Simulation summary

When the Sc vacancy on Sc/Si-terminated CrB-type ScSi(010) (ideal cut, lowest-energy termination) is calculated with r²SCAN (remark: not checked against measurements; uses lower magnetic states in which it wasn't relaxed), the Vineyard hopping prefactor ν, [001] direction is 25 THz and the magnitude of the imaginary frequency at the saddle point, along [001] is 3.7 THz.
We ran ωB97M-V/C-PCM//B3LYP-D4 on the aqueous cleavage of the Sn-O bond of Sn(CH3)(OH)2-OSn(OH)2CH3 (a cluster model of a tin-oxo resist) by F⁻ (microsolvated by 3 extra waters, 1 mol/L etchant, metal binds the entering ligand first) (remark: this method missed its lab check; the change with temperature is unreliable; the metal has fewer neighbors than in many solids, so may react far more easily than its film; the metal may hold too few waters; ωB97M-V's barriers on metals are below measured ones; forms with a further bridge, which can be much lower, were left out) and found that its log10(k_Eyring/s⁻¹) per bond at 80 °C with 1 mol/L etchant is 6.6.
When an isolated pair of neutral Be and Ca atoms (lowest electronic state found, relative to the separate atoms) is calculated with scalar-relativistic r2SCAN (remark: not checked against measurements), the two-body interaction energy at 0.3 Å separation is 853.4 eV, the two-body interaction energy at 0.35 Å separation is 593.6 eV, the two-body interaction energy at 0.4 Å separation is 426.7 eV, the two-body interaction energy at 0.45 Å separation is 316.9 eV, the two-body interaction energy at 0.5 Å separation is 243.0 eV and the two-body interaction energy at 0.6 Å separation is 153.6 eV.
We ran HSE on the point defect Ge_Hf in monoclinic HfZrO4 [#7] (polar orthorhombic phase, Hf and Zr in alternate (001) planes, charge +1, spin 1/2, about C1 symmetry, nucleus: Hf with 7 O at 2.01 to 2.60 Å, 2.6 Å from the atom with the most spin) and found that its Voronoi spin population of the atom is -0.004 electrons and its d-orbital spin population in the atom's PAW sphere is -0.004 electrons.
When an O atom (bonded to 2 Ga and 1 Zn at 1.82 to 1.99 Å) in amorphous indium gallium zinc oxide with an atomic ratio of In:Ga:Zn = 1:2:1 (sample 2, generated by quenching, no defect introduced) is calculated with r²SCAN (remark: such values missed their lab check; a learned potential made the glass), the ¹⁷O quadrupolar coupling constant C_Q is 5.39 MHz and the electric-field-gradient (EFG) asymmetry η is 0.47.
When AlH(CH3)2I* → Al(CH3)2I* + H* on the Al-terminated Al3Ta(110) surface is calculated with rev-vdW-DF2 (remark: this method missed its lab check; the saddle is mainly another motion than the bond's breaking), the barrier height from the adsorbed reactant to the transition state is 0.48 eV.
When the substitutional-interstitial Ti-C pair (Ti on the Mo site) in cubic Mo [#229] (108-site supercell, pair separation 1.93 Å, 4 common host neighbors, C coordinated by 5 Mo) is calculated with RPBE on rescaled r2SCAN geometries (remark: not checked against measurements; the interaction reaches far, so further shells and periodic images may matter), the E_bind (> 0 attractive, < 0 repulsive) is 0.222 eV.
When O interstitial in an amorphous In-Zn mixed oxide (In:Zn = 1:5 by moles of metal) (at a site where it rests at charge 0 as a peroxide ion, with O bonded to Zn at 1.96 Å, Zn at 2.01 Å, Zn at 2.17 Å, and O bonded to Zn at 2.05 Å, In at 2.20 Å) is calculated with DD-PBE0 (remark: a learned potential made the glass; not checked against measurements, and a related check on crystals missed; a single hole may be bound too weakly; one site in one model; a lower form of another sort isn't counted), the transition level ε(0/-) measured down from the CBM is 0.44 eV, the transition level ε(-/2-) measured down from the CBM is 1.36 eV, the transition level ε(0/-) measured from the VBM is 2.25 eV and the transition level ε(-/2-) measured from the VBM is 1.33 eV.
When an O atom (bonded to 3 In at 2.03 to 2.10 Å) in a-InGaZnO4 at a low density of 5.53 g/cm³ (sample 4, generated by quenching, no defect introduced) is calculated with r2SCAN with semicore states (remark: such values missed their lab check; a learned potential made the glass), the ¹⁷O quadrupolar coupling constant C_Q is 3.67 MHz.
When the reaction P-O + NH3 → P-NH2 + H-O of one molecule with one P-O bond in P-doped silica glass (PSG, atomic P/Si = 1/8, Si32P4O74 supercell) (local geometry of one site picked for a low-energy final state: 1.58 Å bond from the attacked P (4 O ligands) to the leaving O (bound to 1 P and 1 Si, 147° apart)) is calculated with r2SCAN+rVV10 (remark: this method missed its lab check on reaction energies; the glass is a bond-switching model), the G(products) − G(reactants) at 25 °C with each gas at 1 bar is 0.02 eV, the G(products) − G(reactants) at 400 °C with each gas at 1 bar is 0.65 eV and the G(products) − G(reactants) at 900 °C with each gas at 1 bar is 1.45 eV.
We ran ωB97M-V without VV10//ωB97X-D3(BJ) on gaseous SiMe2Ph (name: dimethyl(phenyl)silicon) and found that its magnitude of the dipole moment is 0.64 D.
When wurtzite Al0.75Sc0.25N carrying Ti on the cation sublattice at 8.33% site occupancy and C on the anion sublattice at 8.33% site occupancy (zero stress, single Al32Sc12Ti4C4N44 SQS, monodomain state) is calculated with GGA-PBEsol (remark: not checked against measurements), the elastic stiffness C11 is 300 GPa, the elastic stiffness C12 is 154 GPa, the elastic stiffness C13 is 131 GPa, the elastic stiffness C33 is 193 GPa and the elastic stiffness C44 is 101 GPa.
We ran DD-PBE0 on interstitial oxygen in amorphous indium gallium zinc oxide (In:Ga:Zn = 4:2:3) (at a site where it rests at charge 0 as a peroxide ion, with O bonded to Ga at 1.96 Å, In at 2.19 Å, and O bonded to In at 2.09 Å, Zn at 2.19 Å, In at 2.64 Å) (remark: a learned potential made the glass; not checked against measurements, and a related check on crystals missed; a single hole may be bound too weakly; one site in one model; includes a lasting rearrangement of the glass) and found that its transition level ε(0/-) measured down from the CBM is 1.35 eV, its transition level ε(-/2-) measured down from the CBM is 1.45 eV, its transition level ε(0/-) measured from the VBM is 1.87 eV and its transition level ε(-/2-) measured from the VBM is 1.77 eV.
We ran r2SCAN-D4//ωB97X-D3(BJ) on the dissociation of SiHCl2I into SiHClI and Cl in the gas phase (remark: not checked against measurements) and found that its BDE at 0 K is 4.47 eV.
We ran r2SCAN+rVV10 on the reaction Hf-O + HF → Hf-F + H-O of one molecule with one Hf-O bond in Hf2Si2O5N2 glass (single 2.02 Å bond picked for low TS energy, attacked Hf 6-fold coordinated by O, leaving O 2-fold coordinated by Hf, bond angle at that O 104°) (remark: a learned potential made the glass) and found that its calculated band gap Eg at Γ of the pristine host (no molecule present) is 3.14 eV.
When the gas-phase dissociation ZrCpCl⁻ → ZrCp + Cl⁻ is calculated with ωB97M-V//ωB97X-D3(BJ) (remark: not checked against measurements; a ground state's spin is unsure), the ΔE_diss(0 K) is 2.73 eV.
When H_i–V_Si in zinc-blende SiGe (an ordered alloy, charge +1, atom: Ge with 3 Si at 2.38 to 2.42 Å, 2.3 Å from the defect) is calculated with r²SCAN (remark: leaves out electrons in basins with no nucleus), the Ge Bader charge q (ground state) is -0.24 e.
We ran RPBE//rev-vdW-DF2 on Ru(PF3)2(ads) → Ru(PF3)(ads) + PF3(ads) on RuAl(100) with Al termination (remark: this method puts whole depositions too far uphill; an adsorbate has partly split) and found that its reaction energy with each species adsorbed separately is 0.36 eV.
We ran r2SCAN+rVV10 on wurtzite ZnO with 41.7% Ca on the cation sublattice (zero stress, single Zn28Ca20O48 SQS, monodomain state) (remark: this method missed its lab check) and found that its film piezoelectric modulus d33,f under substrate clamping, along c is 24.63 pm/V.
When the reaction Ge2H6(g) → GeH3* + GeH3* (dissociative adsorption; GeH3 goes to the Ge atom and GeH3 to the Si atom) at the two atoms of one dimer (bare Si and bare Ge) on otherwise H-covered Si0.75Ge0.25(001)-2×1, strained to the lattice of Si (−1.0%) (2.36 nm² cell) is calculated with transition-state theory on HSE06-D3(BJ)//r2SCAN+rVV10 (remark: r2SCAN+rVV10 missed its lab check on barriers; one random arrangement of the alloy), the decadic logarithm of the rate per available site in 1/s, from the gas phase over the barrier, at 1 Torr and 400 °C is 0.8, the decadic logarithm of the rate per available site in 1/s, from the gas phase over the barrier, at 1 Torr and 600 °C is 1.1, the decadic logarithm of the rate per available site in 1/s, from the gas phase over the barrier, at 1 Torr and 800 °C is 1.3, the decadic logarithm of the rate per available site in 1/s, from the gas phase over the barrier, at 1 Torr and 1000 °C is 1.5, the log10 k (s⁻¹) for barrier crossing from the adsorbed state, 400 °C is 6.5 and the log10 k (s⁻¹) for barrier crossing from the adsorbed state, 600 °C is 7.9.
When tetragonal BaTiO3 [#99] (tetragonal perovskite structure, in shear on (010) along [001], other stresses relaxed) is calculated with r²SCAN (remark: in r2SCAN the structure is unstable, or nearly so, even before it's strained), the volume strain εV under 12.2% applied shear strain is 4.0 %, the volume strain εV under 14% applied shear strain is 5.3 %, the volume strain εV under 14.8% applied shear strain is 5.9 %, the volume strain εV under 15.8% applied shear strain is 6.9 % and the volume strain εV under 17.5% applied shear strain is 9.1 %.
When O on C's site in C [Fd-3m] (charge -1, spin 1/2, about Cs symmetry, nucleus: C with 3 C at 1.46 to 1.48 Å, 2.94 Å from the atom with the most spin) is calculated with DD-PBE0 on HSE06 geometries, the ¹³C isotropic hyperfine parameter a_iso is 79.1 MHz, the axial component b of the carbon-13 hyperfine tensor (A∥ = a + 2b) is 26.5 MHz and the Voronoi spin population of the atom is 0.221 electrons.
When the intermediate in the aqueous cleavage of the Si-O bond of Si(OSiH3)3-OH (a cluster model of SiO2) by water (helped by H3PO4) (3 further explicit waters, etchant at 1 mol/L, associative path; at this point: adduct) is calculated with B3LYP-D4/C-PCM, the internuclear distance of the scissile Si–O bond to the leaving group is 1.969 Å.
When a gain peak (mostly the symmetric Si-H stretch of SiH2 bonded to two Si) in the infrared difference spectrum (after less before, reacting groups only, field normal to the surface, 20 cm-1 line width) of the step SiH2(g) → SiH2* (at the two atoms of one dimer (bare Si and bare Si)) on clean Si(001)-2×1 (2.4 nm² cell) is calculated with r2SCAN+rVV10 (remark: not checked against measurements; this method's intensities are noisy on Si and Ge, and weak ones by twofold or more; the product may have lower forms), the IR intensity gained per cell (single-line equivalent at equal height) is 36 km/mol.